Simulation summary

[PBEsol with a finer k-mesh on r2SCAN+rVV10 geometries] short-circuited W(110)/Hf₀.₅Zr₀.₅O₂(001)/W(110) capacitor with a polar Pca2_1 film, 8 cation planes thick, ordered alloy, bcc W strained to fit the film, abrupt single-domain model, polarization counted from cubic fluorite, with Mg in place of all the outermost cations and 1 O removed for each outermost cation at its top interface (remark: not checked against measurements): energy difference between the polarities (polarized up minus down) = -0.26 J/m²